Calculated properties

C15 HfW2 (Fd-3m), Na substituting for Hf, 1 in 8 / GGA-PBE (remark: doubtful: it includes the strain energy of another functional's geometry) / substitution energy: 4.62 eV
AlGaInP$_{3}$ (Imm2), (010) surface plane, 6.0 Å film / GGA-PBE / E$_{vac}$ − E$_{CBM}$: 4.84 eV
GaIn$_{2}$O$_{6}$Sc (R3), Al replacing Ga (AlGa), 1 in 4 / revPBE (remark: doubtful: it includes the strain energy of another functional's geometry) / substitution energy: -2.73 eV
AgBr$_{2}$Cl$_{4}$Cs$_{2}$In (I4/mmm) / LDA (remark: doubtful: the gap is so narrow that the bands may be inverted) / directional harmonic mean hole mass ⟨1/m$_{h}$*⟩⁻¹: 0.536 m_0
HgTe$_{6}$Zn$_{5}$ (Cm), (010) surface plane, 13.0 Å film / Stillinger-Weber (force field) / E$_{surf}$: 0.70 J/m^2
MoN (P6$_{3}$/mmc), As replacing N (AsN), 1 in 16 / PET-OMat-S (machine-learned potential) / substitution energy: 4.00 eV
rutile GeO$_{2}$ (P4$_{2}$/mnm), (101) surface plane, 4.8 Å film / GGA-PBEsol / E$_{surf}$: 1.03 J/m^2
LiNaSSe (P3m1) / PET-OMat-S (machine-learned potential) (remark: doubtful: the cell and its end members may not have kept one structure) / enthalpy of mixing ΔH$_{mix}$ from the P3m1 end members NaLiS$_{2}$ and NaLiSe$_{2}$: 12.81 meV/atom
AuIrTi$_{6}$ (Pm$\bar{3}$), Pd replacing Au (PdAu), 1 in 4 / PET-OMAD-S (machine-learned potential) / substitution energy: 0.14 eV
Mg3Ni20B6 (Fm-3m), Co substituting for Ni (14-fold site), 1 in 20 / GGA-PBEsol / unit-cell parameter a: 10.45 angstrom / avg. dopant–NN distance (2 neighbors): 2.067 angstrom / relative variation of the volume per atom: 0.043 %
Mo₂SSeTe₂ (P3m1, trigonal), neutral Cuᵢ center, 24-atom supercell / PBE+D3(BJ) / maximum atomic displacement in the host lattice: 0.098 angstrom
BInPSb (R3m), neutral In vacancy (VIn), 28-atom cell / r²SCAN / average outward relaxation of the first-neighbor shell around the defect: -0.302 angstrom / maximum atomic displacement in the host lattice: 0.333 angstrom